{"formula": "Y4MgZnS8", "sg": "F-43m", "xc": "hybrid DFT (HSE06)", "remark": "doubtful: it includes the strain energy of another functional's geometry", "energy of mixing ΔE_mix (reference states: Y₂ZnS₄ and Y₂MgS₄, both in space group Fd3̄m) [meV per atom]": 0.217}